gaseous NiH(dmamp), name: (1-dimethylamino-2-methyl-2-propoxo)hydridonickel | ωB97M-V//ωB97X-D3(BJ) (remark: spin-contaminated) | H 1s share of the orbital emptied by vertical ionization 30 % | Ni 3d share of the orbital emptied by vertical ionization 28 % | N 2p share of the orbital emptied by vertical ionization 16 % | Ni 4s share of the orbital emptied by vertical ionization 15 % | root-mean-square radius of the orbital emptied by vertical ionization 1.7 Å
a-GaZnO (Ga:Zn = 1:1), Ga atom (bonded to 4 O; 3.77 Å from the defect) at an O vacancy (charge +2; the missing O was bonded to 2 Ga and 2 Zn; nearest metals Ga at 1.8 Å, Ga at 2.0 Å, Zn at 2.1 Å, Zn at 2.6 Å and Zn at 3.4 Å) | DFT-r2SCAN (remark: not checked against measurements; a learned potential made the glass; without the cell's charged background, about 0.2 eV higher per unit of positive charge; with the core hole its sign may differ) | initial-state Ga 1s binding-energy shift (relative to its element's mean in the defect-free film) 0.24 eV | initial-state Ga 1s binding-energy shift (relative to the same atom without the defect) 0.32 eV